| crystal | symmetry | method | Reuss bulk modulus at 300 K by a learned potential [GPa] |
|---|---|---|---|
| tetragonal F2 H2 Li4 Pt1 | I4/mmm | PET-OMAD, Reuss's bound at 300 K (on a structure that the potential relaxed and DFT didn't) | 31 |
| Nb4SnB2S | P-6m2 | PET-OMat, Reuss's bound at 300 K (on a structure that the potential relaxed and DFT didn't) | 156 |